With GW (G0W0 from r2SCAN), we obtain for cubic Ba16Zr12Ti3GeO48 (space group Fm-3m) (start: r²SCAN) a calculated band gap of 4.67 eV.